Calculated properties

## BPtRh3 (C2/m, #12)
r2SCAN results
spontaneous magnetization: 0.40 T
spin polarization at the Fermi level: -24 %